Compound	System	Theory	Remark	pre-recoil average Bader net charge of the silicon atoms bonded to it [e]
Si(111), with one H on each top Si atom, then modified (H replaced by I: 7.8 per nm²)	recoil ejection of I from the surface, kick along the outward normal to the I atom, which has 1 I-Si bond to the surface and is outermost, 1.15 nm² cell at 0 K	r2SCAN	Bader's method divides the host's own bonds unreliably	0.46